Simulation summary

Formula & Symmetry & Case & Theory & Result \\
\hline
Au$_{2}$Mo$_{3}$V$_{3}$ & R32 & on the lattice of V3Mo3Ni2 & DFT-LDA & average DOS within approximately ±0.2 eV of the Fermi level 1.256 states/eV per atom \\
GaAl3N3As & P3m1 & -2.4% biaxial strain in the (0001) plane & GGA-PBEsol & average DOS within approximately ±0.2 eV of the Fermi level 0.234 states/eV per atom; mean in-plane stress σ$_{∥}$ (positive = tensile) -4.925 GPa \\
Co$_{6}$NbTa & Fm-3m & +1% biaxial strain in the (110) plane & r²SCAN+rVV10 & average DOS within approximately ±0.2 eV of the Fermi level 0.716 states/eV per atom; energy difference ΔE with respect to the unstrained lattice 4.039 meV/atom; mean in-plane stress σ$_{∥}$ (positive = tensile) 5.409 GPa \\
Pt$_{4}$Ti$_{3}$ & I4/mmm & +1.6% uniaxial strain along [100] & HSEsol & average DOS within approximately ±0.2 eV of the Fermi level 0.490 states/eV per atom; energy difference ΔE with respect to the unstrained lattice 1.388 meV/atom; uniaxial tensile stress (negative in compression) 1.792 GPa \\
Ba3AlO & Pm-3m & on the lattice of Ba3InO & GGA-PBEsol & average DOS within approximately ±0.2 eV of the Fermi level 0.960 states/eV per atom \\
LaZn$_{2}$S$_{3}$ & P-3m1 & - & HSE & average DOS within approximately ±0.2 eV of the Fermi level 0.267 states/eV per atom; Voigt–Reuss–Hill shear modulus 33.02 GPa; VRH-averaged elastic modulus E 87.14 GPa; C$_{11}$ 118.4 GPa; C$_{12}$ 61.12 GPa; C$_{13}$ 52.61 GPa \\
PtCuY$_{2}$ & Fm-3m & - & SCAN & average DOS within approximately ±0.2 eV of the Fermi level 0.561 states/eV per atom; Fermi-surface average of v$_{F}$ 5.974 10⁵ m/s \\
NiHg & Pm-3m & -1.5% biaxial strain in the (001) plane & TPSS & average DOS within approximately ±0.2 eV of the Fermi level 0.601 states/eV per atom; Fermi-surface average of v$_{F}$ 5.490 10⁵ m/s \\
WAlS4 & Cmmm & - & r²SCAN-L & average DOS within approximately ±0.2 eV of the Fermi level 0.601 states/eV per atom \\
Pt$_{5}$IrNb$_{2}$ & I4/mmm & -1% uniaxial strain along [100] & GGA-PBEsol & average DOS within approximately ±0.2 eV of the Fermi level 0.952 states/eV per atom; energy difference ΔE with respect to the unstrained lattice 1.664 meV/atom; uniaxial tensile stress (negative in compression) -3.595 GPa \\
trigonal S1 Se1 Te2 Zr2 & No. 156 & +1% [11$\bar{2}$0] uniaxial strain, lateral dimensions fixed & HSE06+D3(BJ) & average DOS within approximately ±0.2 eV of the Fermi level 0.099 states/eV per atom; energy difference ΔE with respect to the unstrained lattice 0.724 meV/atom; uniaxial tensile stress (negative in compression) 0.922 GPa \\
Ni$_{2}$LaSi & R-3m & - & rSCAN & average DOS within approximately ±0.2 eV of the Fermi level 0.625 states/eV per atom; Fermi-surface average of v$_{F}$ 4.535 10⁵ m/s \\